Computed values

formula; case; theory; remark; result
wet-etch cleavage of the Si-C bond of SiF3-C2H5 by F⁻ in water (cluster stand-in for an as-deposited or plasma-exposed low-k film); 3 further explicit waters, etchant at 1 mol/L, associative path; ωB97M-V/C-PCM//B3LYP-D4; "this method missed its lab check; the change with temperature is unreliable"; log10 of the Eyring rate constant per bond (s⁻¹) at 80 °C and 1 M etchant -6.3
the aqueous cleavage of the Hf-O bond of Hf(OH)3-OY(OH)2(H2O) (a cluster model of doped or mixed HfO2) by HF; 3 further explicit waters, etchant at 1 mol/L, a path on which the metal first binds the new group; LC-ωPBE-D3(BJ)/SMD//B3LYP-D4; "this method missed its lab check; the change with temperature is unreliable; a structure keeps a stray imaginary mode; the metal has fewer neighbors than in many solids, so may react far more easily than its film; the metal may hold too few waters; ωB97M-V's barriers on metals are below measured ones; forms with a further bridge, which can be much lower, were left out"; log10 of the Eyring rate constant per bond (s⁻¹) at 80 °C and 1 M etchant 5.0
aqueous acid etch step on an oxidized Hf nitride surface (cluster HfF3-NH2, Hf-N bond hydrolyzed with H3O⁺); 3 further explicit waters, etchant at 1 mol/L, hydrolysis; LC-ωPBE-D3(BJ)/SMD//B3LYP-D4; "this method missed its lab check; the change with temperature is unreliable; the metal has fewer neighbors than in many solids, so may react far more easily than its film; the metal may hold too few waters; ωB97M-V's barriers on metals are below measured ones"; "log10 of the Eyring rate constant per bond (s⁻¹) at 80 °C and 1 M etchant 5.7; log10 of the Eyring rate constant per bond (s⁻¹) at 160 °C and 1 M etchant 7.2"
H3O⁺-mediated Ge–O bond hydrolysis in Ge(OH)3–OGe(OH)3 (GeO2 cluster model) in aqueous solution; 2 further explicit waters, etchant at 1 mol/L, associative path; r²SCAN-D4/SMD//B3LYP-D4; "this method missed its lab check; the change with temperature is unreliable; probably too high, as the hydronium must stay beside the bond"; "log10 of the Eyring rate constant per bond (s⁻¹) at 80 °C and 1 M etchant 5.7; log10 of the Eyring rate constant per bond (s⁻¹) at 160 °C and 1 M etchant 5.3"
the aqueous cleavage of the Sn-O bond of Sn(OH)F2-OSn(OH)3 (a cluster model of SnO2) by water; 3 further explicit waters, in pure water, hydrolysis; ωB97M-V/C-PCM//B3LYP-D4; "this method missed its lab check; the change with temperature is unreliable; the metal has fewer neighbors than in many solids, so may react far more easily than its film; the metal may hold too few waters; ωB97M-V's barriers on metals are below measured ones; forms with a further bridge, which can be much lower, were left out"; "common logarithm of the transition-state theory (TST) rate per bond per second in pure water at 80 °C 4.9; common logarithm of the transition-state theory (TST) rate per bond per second in pure water at 160 °C 6.4"
the aqueous oxidation of the Ge-H bond of GeH2(GeH3)-H (a cluster model of germanium) by ClO⁻; 3 further explicit waters, etchant at 1 mol/L, one-step oxidation; LC-ωPBE-D3(BJ)/SMD//B3LYP-D4; "this method missed its lab check; the change with temperature is unreliable; B3LYP-D4 and ωB97M-V disagree, so the saddle may be misplaced; only the oxidant's O transfer was searched, and its Cl transfer may be much faster; ωB97M-V's barriers for Ge and SiGe are far above those from measured etch rates"; log10 of the Eyring rate constant per bond (s⁻¹) at 80 °C and 1 M etchant -12.1
aqueous-phase silicon–oxygen bond scission by H3PO4 with H3O⁺ participation in silicon oxynitride modeled as the Si(NH2)(OH)2-OSiH3 cluster; 3 further explicit waters, etchant at 1 mol/L, its parts already together, associative path; LC-ωPBE-D3(BJ)/SMD//B3LYP-D4; "this method missed its lab check; the change with temperature is unreliable; B3LYP-D4 and ωB97M-V disagree, so the saddle may be misplaced"; "log10 of the reaction rate per bond in 1/s from the Eyring equation at 80 °C with the preassociated etchant complex at 1 M 6.2; log10 of the reaction rate per bond in 1/s from the Eyring equation at 160 °C with the preassociated etchant complex at 1 M 5.4"
the aqueous cleavage of the Si-P bond of SiH2(OH)-PH2 (a cluster model of phosphorus-doped silicon) by HF2⁻ with NH4⁺; 3 further explicit waters, etchant at 1 mol/L, its parts already together, associative path; PBE0-D3(BJ)/SMD//B3LYP-D4; "this method missed its lab check; the change with temperature is unreliable"; log10 of the reaction rate per bond in 1/s from the Eyring equation at 80 °C with the preassociated etchant complex at 1 M 3.5
aqueous cleavage of the Ge-Ge bond of GeH3-GeH3 (a cluster model of germanium) by water (helped by H3PO4); 3 further explicit waters, etchant at 1 mol/L, direct path with no adduct; LC-ωPBE-D3(BJ)/SMD//B3LYP-D4; "this method missed its lab check; the change with temperature is unreliable; ωB97M-V's barriers for Ge and SiGe are far above those from measured etch rates"; "log10 of the Eyring rate constant per bond (s⁻¹) at 80 °C and 1 M etchant -16.4; log10 of the Eyring rate constant per bond (s⁻¹) at 160 °C and 1 M etchant -12.6"
the aqueous cleavage of the Si-O bond of Si(SiH3)3-OH (a cluster model of silicon) by F⁻; 3 further explicit waters, etchant at 1 mol/L, associative path; PBE0-D3(BJ)/SMD//B3LYP-D4; "this method missed its lab check; rough, as its top isn't a saddle"; log10 of the Eyring rate constant per bond (s⁻¹) at 25 °C and 1 M etchant -2.5
the aqueous cleavage of the In-N bond of In(OH)2(H2O)-NHIn(OH)2(H2O) (a cluster model of InN) by HF with H3O⁺; 3 further explicit waters, etchant at 1 mol/L, its parts already together, a path on which the metal first binds the new group; LC-ωPBE-D3(BJ)/SMD//B3LYP-D4; "this method missed its lab check; the change with temperature is unreliable; the metal has fewer neighbors than in many solids, so may react far more easily than its film; the metal may hold too few waters; ωB97M-V's barriers on metals are below measured ones; forms with a further bridge, which can be much lower, were left out"; log10 of the reaction rate per bond in 1/s from the Eyring equation at 80 °C with the preassociated etchant complex at 1 M 1.4
the aqueous cleavage of the Si-H bond of Si(OH)-H on an edge of a ten-atom cage cut from silicon and capped with H, as on a (100) face (a cluster model of silicon) by HF with H3O⁺; 3 further explicit waters, etchant at 1 mol/L, its parts already together, associative path; PBE0-D3(BJ)/SMD//B3LYP-D4; "this method missed its lab check; the change with temperature is unreliable"; log10 of the reaction rate per bond in 1/s from the Eyring equation at 80 °C with the preassociated etchant complex at 1 M 1.0
the aqueous cleavage of the Si-O bond of SiF3-OAl(OH)2(H2O) (a cluster model of a silicate of Al) by HF with H3O⁺; 3 further explicit waters, etchant at 1 mol/L, its parts already together, associative path; r²SCAN-D4/SMD//B3LYP-D4; "this method missed its lab check; the change with temperature is unreliable; the metal has fewer neighbors than in many solids, so may react far more easily than its film; the metal may hold too few waters; forms with a further bridge, which can be much lower, were left out"; log10 of the reaction rate per bond in 1/s from the Eyring equation at 80 °C with the preassociated etchant complex at 1 M 5.6
HF-induced Si–H bond breaking in the silicon model cluster SiH(SiH3)2–H in water; no further explicit waters, etchant at 1 mol/L, direct path with no adduct; DLPNO-CCSD(T)/CBS//B3LYP-D4 plus ωB97M-V/SMD solvation; "this method missed its lab check; the change with temperature is unreliable"; log10 of the Eyring rate constant per bond (s⁻¹) at 80 °C and 1 M etchant -15.1
the aqueous cleavage of the Si-Ge bond of Si(OH)3-GeH3 (a cluster model of SiGe) by F⁻ with NH4⁺; 3 further explicit waters, etchant at 1 mol/L, its parts already together, associative path; ωB97M-V/C-PCM//B3LYP-D4; "this method missed its lab check; the change with temperature is unreliable; ωB97M-V's barriers for Ge and SiGe are far above those from measured etch rates"; log10 of the reaction rate per bond in 1/s from the Eyring equation at 80 °C with the preassociated etchant complex at 1 M 6.2
Si–Ge bond cleavage in SiF3-Ge(SiH3)3 (a cluster model of SiGe) by OH⁻ in aqueous solution; 3 further explicit waters, etchant at 1 mol/L, associative path; LC-ωPBE-D3(BJ)/SMD//B3LYP-D4; "this method missed its lab check; the change with temperature is unreliable; rough, as its top isn't a saddle; ωB97M-V's barriers for Ge and SiGe are far above those from measured etch rates"; log10 of the Eyring rate constant per bond (s⁻¹) at 80 °C and 1 M etchant 5.7
the aqueous oxidation of the Ge-Ge bond of Ge(OGeH3)(GeH3)2-GeH3 (a cluster model of germanium under its native oxide) by HO2⁻; 3 further explicit waters, etchant at 1 mol/L, multistep oxidation; ωB97M-V/C-PCM//B3LYP-D4; "this method missed its lab check; the change with temperature is unreliable; ωB97M-V's barriers for Ge and SiGe are far above those from measured etch rates"; log10 of the Eyring rate constant per bond (s⁻¹) at 80 °C and 1 M etchant 0.8
Si nitride Si-N scission by NH3 (Si(NH2)3-NH2 cluster, aqueous phase); 3 further explicit waters, etchant at 1 mol/L, associative path; ωB97M-V/C-PCM//B3LYP-D4; "this method missed its lab check; the change with temperature is unreliable; ωB97M-V's Si-N barriers are far below those from measured etch rates"; log10 of the Eyring rate constant per bond (s⁻¹) at 80 °C and 1 M etchant -1.9
cleavage of the Si-Si linkage in the Si cluster model Si(OH)3-Si(OH)3 by H2O in aqueous solution; 3 further explicit waters, in pure water, associative path; r²SCAN-D4/SMD//B3LYP-D4; "this method missed its lab check; the change with temperature is unreliable"; "common logarithm of the transition-state theory (TST) rate per bond per second in pure water at 80 °C -4.3; common logarithm of the transition-state theory (TST) rate per bond per second in pure water at 160 °C -3.0"
the aqueous cleavage of the Zr-O bond of Zr(OH)3-OSi(OH)3 (a cluster model of a silicate of Zr) by HF with H3O⁺; 3 further explicit waters, etchant at 1 mol/L, its parts already together, a path on which the metal first binds the new group; LC-ωPBE-D3(BJ)/SMD//B3LYP-D4; "this method missed its lab check; the change with temperature is unreliable; the metal has fewer neighbors than in many solids, so may react far more easily than its film; the metal may hold too few waters; ωB97M-V's barriers on metals are below measured ones; forms with a further bridge, which can be much lower, were left out"; log10 of the reaction rate per bond in 1/s from the Eyring equation at 80 °C with the preassociated etchant complex at 1 M 4.0
H3PO4 attack on an AlCl2(H2O)-NH2 cluster representing AlN with Al–N bond rupture in aqueous medium; 3 further explicit waters, etchant at 1 mol/L, a path on which the metal first binds the new group; r²SCAN-D4/SMD//B3LYP-D4; "this method missed its lab check; the change with temperature is unreliable; the metal has fewer neighbors than in many solids, so may react far more easily than its film; the metal may hold too few waters; ωB97M-V's barriers on metals are below measured ones"; "log10 of the Eyring rate constant per bond (s⁻¹) at 80 °C and 1 M etchant 3.4; log10 of the Eyring rate constant per bond (s⁻¹) at 160 °C and 1 M etchant 5.2"